Computed values

Within HISS, a V_S–2F complex near the a-HfO₂/monolayer MoS₂ interface (z = 1.5 Å into the MoS₂ monolayer, with z = 0 at interface 1) (remark: one site in one model; a metastable level in HSE06; the defect moves or rebonds away from this site; includes a wider rearrangement of the stack; involves a charge at which the stack's own anions bond to each other; the same calculation in HSE06 missed its lab check) is found to have a trap energy above the valence band of 1L MoS₂, +2/+1 transition of 1.35 eV. Within r2SCAN-D4//ωB97X-D3(BJ), the gas-phase dissociative electron attachment e⁻ + GaCp3 → GaCp2 + Cp⁻ (remark: not checked against measurements) is found to have a thermodynamic energy threshold E_thr at 0 K of 0.71 eV. Within a mean-field microkinetic model on r2SCAN+rVV10//rev-vdW-DF2 (worse than guessing on published processes), thermal ALD of Ir on Ir(111) from Ir(acac)(CO)2, then chd (doses: 10 Pa for 2 s then 100 Pa for 10 s, with 5 s purges, acac: acetylacetonate, chd: 1,3-cyclohexadiene) (remark: this model missed its lab check; the model has no sink for the precursor's carbon, so any that stays limits growth; no growth of Ir; that may be false, as this functional puts deposition too far uphill) is found to have a net number of Ir atoms deposited per unit area per cycle at 100 °C of 0.00 atoms/nm². N₂* on Mo(110) with C5H5 preadsorbed at 2.3 nm⁻² (simulation cell of 1.75 nm² in the surface plane) was studied in optB88-vdW//rev-vdW-DF2 (remark: the same calculation in rev-vdW-DF2 missed its lab check on clean surfaces), where its adsorption energy (negative values indicate binding) equals -1.52 eV. The etch step (*Ge)(*GeH)2GeF + HF(g) + NH3(g) → (*GeH)2GeF2 + *GeH + NH3(g) (HF breaking the Ge-Ge back bond, with NH3 as the proton's relay) on Ge(110):H (1 H per top Ge) (periodic slab with a lateral area of 1.36 nm²) was studied in rev-vdW-DF2//r2SCAN+rVV10 (remark: r2SCAN+rVV10 missed its lab check on barriers; a higher saddle may lie on the way; a lower path may exist; the saddle covers only a later part of the step; the saddle covers only part of the step), where its reverse barrier height measured from the adsorbed product state equals 0.83 eV. An O atom (neighbours In at 2.07 Å (which has 5 O), In at 2.14 Å (6 O), In at 2.20 Å (6 O)) in amorphous In-Zn oxide (In:Zn = 2:1) (defect-free, quenched sample 5, 1 eV broadening, energy scale calibrated to ZnO's measured peak) was studied in r2SCAN with half a core hole (remark: such values missed their lab check; a learned potential made the glass), where its O K-edge absorption onset at a cross section of 0.25 Mb equals 530.77 eV, its center of gravity of the O K-edge absorption from 528 to 548 eV equals 538.17 eV, its X-ray absorption peak energy E_p (O K edge, 1st of 3 peaks) equals 533.6 eV, its energy position of oxygen K-edge XANES peak 2 of 3 equals 538.3 eV and its hν at O K-edge XAS peak 3 of 3 equals 544.0 eV. An ordered monolayer of the alkyne C14H26 (R-C≡CH → RCC* + ½ H2, R = dodecyl) on (111) face of bare aluminum (packing density 3.63 molecules/nm², 1 per supercell) was studied in rev-vdW-DF2, where its tail gauche bond count equals 0 per cell, its average number of molecule–surface bonds equals 2 per molecule and its average C–Al bond length (molecule–surface) equals 2.17 Å. Y on La's site in rhombohedral LaAlO3 (R-3c) (with the pure elements as reservoirs) was studied in r2SCAN with HSE06 band edges (remark: not checked against measurements), where its formation energy (E_F = E_g/2) equals 0.30 eV and its equilibrium charge state for a mid-gap Fermi level equals 0.00 e. Within harmonic transition-state theory on RPBE//rev-vdW-DF2, the reaction Ti(N(CH3)2)2Cl2* → Ti(N(CH3)2)2Cl* + Cl* on Al-terminated Al3Ti(110) precovered with 2.9 N(CH3)2 per nm² (simulation cell of 1.4 nm² in the surface plane) (remark: the layer rearranges into a higher form than its reference, and a lower one may exist; the barrier may be too high, as the path starts above the reactants' lowest state; the program warned about an electronic state; may be too fast, as any rise to the separated fragments isn't counted; the reactant is unbound in this method, so this means little) is found to have a lg(k_fwd/s⁻¹) at 200 °C of 3.5, a lg(k_fwd/s⁻¹) at 300 °C of 4.9 and a lg(k_fwd/s⁻¹) at 400 °C of 5.9. inward hopping of F atoms at the Ti₅Si₃(0001) surface with Si/Ti termination (5 F adatoms per cell (10.4 per nm²), the least tightly bound one going from its lowest-energy absorbed state up to 2.15 Å deep to the lowest-energy one 2.15–4.3 Å deep, the rest staying on the surface) was studied in rev-vdW-DF2 + harmonic transition-state theory (remark: not checked against measurements), where its decadic logarithm of the 200 °C rate coefficient in s⁻¹ equals -2.7, its decadic logarithm of the 300 °C rate coefficient in s⁻¹ equals 0.0 and its decadic logarithm of the 400 °C rate coefficient in s⁻¹ equals 1.8. Within LAK on r2SCAN geometries, an O atom (bonded to 2 Ga and 1 Zn; 3.90 Å from the defect) at an O vacancy holding two H (charge +2; as one H on metal and a hydroxyl; the missing O was bonded to 2 In, 1 Ga and 1 Zn; nearest metals Zn at 2.0 Å, In at 2.2 Å, In at 2.3 Å, Ga at 2.5 Å and In at 3.4 Å) in amorphous In-Ga-Zn oxide (In:Ga:Zn = 1:2:1) (remark: such values missed their lab check; a learned potential made the glass) is found to have an oxygen-17 quadrupolar coupling C_Q of 4.49 MHz. the Ni adatom on free-standing monolayer GeSe (puckered) was studied in rev-vdW-DF2 (remark: the same atoms are lower as another defect; not checked against measurements), where its neutral defect formation energy referenced to fcc Ni equals 0.88 eV.